First-principles data

Q: What does DFT (r2SCAN) give for N substituting for S (NS) in rhombohedral LaCu3S3 (R-3, No. 148) (1 in 12)?
A: The lattice constant a is 6.684 Å, the lattice parameter c is 19.99 Å, the mean dopant–neighbour distance over the 4 closest atoms is 2.079 Å and the relative change in mean atomic volume is -1.578 %.